{"formula": "monoclinic NaUBr6", "sg": "C2, monoclinic", "xc": "r2SCAN+U", "size of the spin moment per uranium atom with spin-orbit interaction included [μ_B]": 1.13}
{"formula": "monoclinic Sc3CuGa3", "sg": "C2/m, monoclinic", "xc": "DFT-r2SCAN", "R(450 nm) [%]": 42, "R(550 nm) [%]": 48, "R(633 nm) [%]": 50, "R(650 nm) [%]": 51}
{"formula": "orthorhombic Mg2HfIn3", "sg": "Cmmm, orthorhombic", "xc": "DFT-r2SCAN", "reflection dip wavelength λ_dip [nm]": 500, "reflectance at the dip minimum [%]": 59}
{"formula": "rhombohedral AgSeS", "sg": "R3m, rhombohedral", "xc": "DFT-r2SCAN", "reflection dip wavelength λ_dip [nm]": 450, "reflectance at the dip minimum [%]": 13}
{"formula": "trigonal SrPa2S6", "sg": "P-31m, trigonal", "xc": "r2SCAN+rVV10", "effective hole mass parallel to the ab plane [m₀]": 3.2, "hole effective mass along [001] [m₀]": 1.1}
{"formula": "tetragonal BaPd4Ge4", "sg": "I4/m, tetragonal", "xc": "DFT-r2SCAN", "remark": "metallic, and in good metals electrons carry most of the heat", "bulk-to-shear modulus ratio": 3.43, "compressional wave velocity [km s⁻¹]": 4.02, "shear sound velocity [km s⁻¹]": 1.84, "average sound velocity [km s⁻¹]": 2.08, "ΘD [K]": 228, "minimum lattice thermal conductivity κ_min [W m⁻¹ K⁻¹]": 0.58}
{"formula": "PrHoS3", "sg": "Cmcm", "xc": "DFT-r2SCAN", "me* along a [m₀]": 0.41, "electron effective mass along c [m₀]": 0.67, "b-axis electron effective mass [m₀]": 0.67}
{"formula": "triclinic C8H7CoN3O2S2", "sg": "P-1, triclinic", "xc": "r2SCAN+rVV10", "⟨q_Bader⟩(Co) [e]": 1.34, "⟨q_Bader⟩(C) [e]": 0.39, "⟨q_Bader⟩(O) [e]": -0.94, "⟨q_Bader⟩(N) [e]": -1.20, "⟨q_Bader⟩(H) [e]": 0.10, "⟨q_Bader⟩(S) [e]": 0.15}
{"formula": "tetragonal CaCuMg6O8", "sg": "P4/mmm, tetragonal", "xc": "r2SCAN+U", "average on-site plus induced spin moment μs per Cu [μ_B]": 1}
{"formula": "orthorhombic CaMg14NiO16", "sg": "Pmmm, orthorhombic", "xc": "r2SCAN+U", "modulus of the nickel nuclear quadrupole coupling e²Qq/h [MHz]": 24.6, "position of the highest-frequency peak in the nickel NQR spectrum [MHz]": 12.3}
{"formula": "hexagonal TaPdCu", "sg": "P-6m2, hexagonal", "xc": "DFT-r2SCAN", "mean imaginary dielectric constant ε₂ due to interband transitions at wavelengths of 800 to 2500 nm": 25}
{"formula": "cubic Ti6Ga2C", "sg": "Fm-3m, cubic", "xc": "DFT-r2SCAN", "DOS at EF [per eV per atom]": 0.92}
{"formula": "orthorhombic ZrPd5Au2", "sg": "Pbam, orthorhombic", "xc": "DFT-r2SCAN", "mean imaginary dielectric constant ε₂ due to interband transitions at wavelengths of 800 to 2500 nm": 42}
{"formula": "tetragonal Ta4Zn5", "sg": "I4/mmm, tetragonal", "xc": "DFT-r2SCAN", "calculated energy gap including spin-orbit interaction [eV]": 0.00}
{"formula": "tetragonal Sr2Cu4GeSb3", "sg": "P-4m2, tetragonal", "xc": "DFT-r2SCAN", "elastic stiffness constant C11 [GPa]": 107, "elastic stiffness constant C12 [GPa]": 47.6, "elastic stiffness constant C13 [GPa]": 54.2, "elastic stiffness constant C33 [GPa]": 106, "elastic stiffness constant C66 [GPa]": 37.2}
{"formula": "trigonal La2Pd6Ga", "sg": "P-3m1, trigonal", "xc": "DFT-r2SCAN", "V/N [Å³/atom]": 19}